Simulation summary

* SrSnF6 (Fm-3m, no. 225), electrons as charge carriers: HSE06 + SOC highest power factor over relaxation time (300 K) 3.4 ×10¹⁰ W/(m K² s), highest power factor over relaxation time (600 K) 9.2 ×10¹⁰ W/(m K² s), highest power factor over relaxation time (900 K) 16 ×10¹⁰ W/(m K² s)
* ThAl4C4 (I4/m, no. 87), p-type conduction: r²SCAN + SOC (remark: The undoped crystal's own electrons and holes change the coefficient by 10 μV/K or more up to 10¹⁹ per cm³ at 300 K, up to 10²⁰ at 600 K and up to 10²⁰ at 900 K, and the second set's often at heavier doping and lower temperature too. Those values, of which some even have their sign reversed, hang on the gap, and on giving electrons and holes the same relaxation time. r2SCAN usually makes a gap too narrow. HSE06 gives these bands a gap of 0.35 eV) Seebeck coefficient at 600 K (doping 1e+18 per cm³) -86 μV/K, Seebeck coefficient at 600 K (doping 1e+19 per cm³) -49 μV/K, Seebeck coefficient at 600 K (doping 1e+20 per cm³) 184 μV/K, Seebeck coefficient at 600 K (doping 1e+21 per cm³) 122 μV/K
* BaZnV2O7 (P21/c): r2SCAN (remark: without LO-TO splitting) top optical phonon 983 cm⁻¹
* K3SmAs2S8 (C2/c, no. 15): r²SCAN and r²SCAN+rVV10 highest polar longitudinal frequency 469 cm-1